Computed values

Q: What does PBE give for LaZn3Pt2 in P6/mmm, no. 191 (remark: doubtful: it includes the strain energy of another functional's geometry)?
A: The energy of mixing from LaZn5 and LaPt5 in the P6/mmm structure is -238.8 meV/atom.